DFT results

According to transition-state theory on RPBE//r2SCAN+rVV10, the reaction O-SiMe2(NMe2)* + NH2 → O-SiMe2(NMeCH2)* + NH3 (hydrogen abstraction by a radical; following O-H* + SiMe2(NMe2)2 → O-SiMe2(NMe2)* + HNMe2; the grafted Si is bonded to one O of the surface) on α-cristobalite SiO2(101) with 4.9 single Si-OH groups per nm² (1.63 nm² surface cell) (remark: not checked against measurements; depends on whether the radical takes a hydrogen bond) has a log10 of the rate of crossing the barrier in s⁻¹ (from the gas at 1 Torr, per free site, 100 °C) of 3.5, a log10 of the rate of crossing the barrier in s⁻¹ (from the gas at 1 Torr, per free site, 200 °C) of 3.5, a log10 of the rate of crossing the barrier in s⁻¹ (from the gas at 1 Torr, per free site, 300 °C) of 3.5 and a log10 of the rate of crossing the barrier in s⁻¹ (from the gas at 1 Torr, per free site, 400 °C) of 3.5. At the transition-state theory on rev-vdW-DF2//r2SCAN+rVV10 level, the reaction SiHCl3(g) → SiCl3* + H* (dissociative adsorption) at the two atoms of one dimer (bare Si and bare Si) on otherwise H-covered Si(001)-2×1 (2.36 nm² cell) (remark: r2SCAN+rVV10 missed its lab check on barriers) shows a log10 of the rate of crossing the barrier in s⁻¹ (from the gas at 1 Torr, per free site, 400 °C) of 0.8, a log10 of the rate of crossing the barrier in s⁻¹ (from the gas at 1 Torr, per free site, 600 °C) of 1.0, a log10 of the rate of crossing the barrier in s⁻¹ (from the gas at 1 Torr, per free site, 800 °C) of 1.1, a log10 of the rate of crossing the barrier in s⁻¹ (from the gas at 1 Torr, per free site, 1000 °C) of 1.2, a log10 of the rate constant of crossing the barrier in s⁻¹ (from the adsorbed state, 400 °C) of 9.3 and a log10 of the rate constant of crossing the barrier in s⁻¹ (from the adsorbed state, 600 °C) of 9.9. At the transition-state theory on HSE06-D3(BJ)//r2SCAN+rVV10 with a CCSD(T) cluster correction level, the reaction H2(g) + Br* → H* + HBr(g) (exchange with a surface group; the two bonds swap partners) at a surface Ge atom on Ge(111) surface with Br termination (1.25 nm² surface cell) (remark: not checked against measurements; a higher saddle may lie on the way) shows a log10 of the rate of crossing the barrier in s⁻¹ (from the gas at 1 Torr, per free site, 300 °C) of -17.3, a log10 of the rate of crossing the barrier in s⁻¹ (from the gas at 1 Torr, per free site, 400 °C) of -14.1 and a log10 of the rate of crossing the barrier in s⁻¹ (from the gas at 1 Torr, per free site, 500 °C) of -11.8. At the transition-state theory on r2SCAN+rVV10 level, the etch step (*Ge)(*GeH)(*Si)SiF + HF(g) → (*Ge)(*GeH)SiF2 + *SiH (HF breaking the Si-Si back bond) on (2×1) Si0.5Ge0.5(100) with one hydrogen atom chemisorbed on each atom of the surface dimers (attack on the 2.36 Å bond of Si, initial distances to F, Si, Ge and Ge of 1.61, 2.36, 2.40 and 2.46 Å respectively, 1.22 nm² slab cell) (remark: this method missed its lab check on barriers; one random arrangement of the alloy) shows a log10 of the rate of crossing the barrier in s⁻¹ (from the gas at 1 Torr, per free site, 25 °C) of -15.0, a log10 of the rate of crossing the barrier in s⁻¹ (from the gas at 1 Torr, per free site, 250 °C) of -7.3, a log10 of the rate of crossing the barrier in s⁻¹ (from the gas at 1 Torr, per free site, 600 °C) of -3.0, a log10 of the rate constant of crossing the barrier in s⁻¹ (from the adsorbed state, 25 °C) of -11.4, a log10 of the rate constant of crossing the barrier in s⁻¹ (from the adsorbed state, 250 °C) of -1.1 and a log10 of the rate constant of crossing the barrier in s⁻¹ (from the adsorbed state, 600 °C) of 4.3.